{"formula": "PdAu", "sg": "R-3m", "xc": "GGA-PBE", "mean Fermi velocity [10⁵ m/s]": 5.152}